Calculated properties

Crystal  Case  Functional  Remark  Shift of the electron barrier (positive if the effective work function rises) [eV]
La_Zr in an MIM capacitor (orthorhombic Hf0.5Zr0.5O2 insulator, TiN(111) electrodes)  2.5 Å from the electrode's outermost atomic layer at interface 1, bonded to 6 O, 6.3×10¹³ cm⁻²  DFT (PBEsol)  one site in one model; the oxide holds a little charge at the Fermi level; only its sign was checked against measurements  0.01
interstitial O in a stack of monoclinic ZrO2(010) between TiN(001) electrodes with 5.5 extra O per nm²  1.8 Å from the outermost electrode layer at interface 2, areal density 9.2×10¹³ cm⁻²  HSE06 hybrid DFT  one site in one model; the defect moves or rebonds away from this site; includes a wider rearrangement of the stack; only its sign was checked against measurements  0.06
interstitial O in a stack of monoclinic HfO2(010) sandwiched between Pt(111) electrodes  1.9 Å from the outermost electrode layer at interface 1, areal density 9.4×10¹³ cm⁻²  LAK  one site in one model; run without spin; only its sign was checked against measurements  0.23
La on Al's site in a stack of amorphous Al2O3 between Mo(110) electrodes with 6.2 more O per nm²  2.4 Å from the electrode's outer plane at interface 1, at a site bonded to 5 O, 8.9×10¹³ per cm²  r2SCAN meta-GGA  one site in one model; only its sign was checked against measurements  0.03
Mg on Si's site in a stack of amorphous SiO2 between Ru(0001) electrodes with 1.1 more O per nm²  2.8 Å from the electrode's outer plane at interface 1, at a site bonded to 4 O, 10.5×10¹³ per cm²  DFT (PBEsol)  one site in one model; another form of the defect shifts it differently; only its sign was checked against measurements  1.30
Cl on O's site in a stack of amorphous HfO2 and amorphous SiO2 between TiN(001) electrodes with 1.7 more O per nm²  2.4 Å from the electrode's outer plane at interface 1 (with the amorphous HfO2), at a site bonded to 2 Hf + 1 Ti, 8.6×10¹³ per cm²  HSE06 hybrid DFT  one site in one model; includes a wider rearrangement of the stack; only its sign was checked against measurements  -0.29
interstitial F in a TiN(001)/m-HfO2(010)/TiN(001) stack  within the electrode, d = 2.3 Å from interface 1, 9.4×10¹³ cm^-2  DFT (PBEsol)  one site in one model; the defect moves or rebonds away from this site; only its sign was checked against measurements  -0.02
a W vacancy in a stack of monoclinic HfO2(010) between W(110) electrodes  in the electrode's outer plane at interface 1, at a site bonded to 2 O + 8 W, 9.4×10¹³ per cm²  r2SCAN meta-GGA  one site in one model; only its sign was checked against measurements  -0.08
N site occupied by O in a stack of amorphous Al2O3 between two TiN(001) contacts with an extra 5.2 O per nm²  electrode side of interface 1, 4.3 Å from the interface, 6 Ti neighbours, 8.6×10¹³ /cm²  r2SCAN meta-GGA  one site in one model; only its sign was checked against measurements  -0.05
interstitial O in a stack of monoclinic HfO2(001) between Ti3AlC(001) electrodes  2.1 Å from the electrode's outer plane at interface 2, 7.5×10¹³ per cm²  HSE06 hybrid DFT  one site in one model; includes a wider rearrangement of the stack; run without spin; only its sign was checked against measurements  0.08
O vacancy in a stack of monoclinic HfO2(010) sandwiched between Mo(110) electrodes  distance to the outermost electrode plane 4.0 Å, interface 1, in HfO2 (monoclinic), coordination 4 Hf, sheet density 9.4×10¹³ cm⁻²  r2SCAN meta-GGA  one site in one model; only its sign was checked against measurements  0.00
O vacancy in amorphous Al2O3 stack with Pt(111) electrodes  2.3 Å from the terminating plane of the electrode at interface 1, local bonding 2 Al + 1 Pt, density per area 9.9×10¹³ cm⁻²  DFT (PBEsol)  one site in one model; only metastable here; only its sign was checked against measurements  -0.21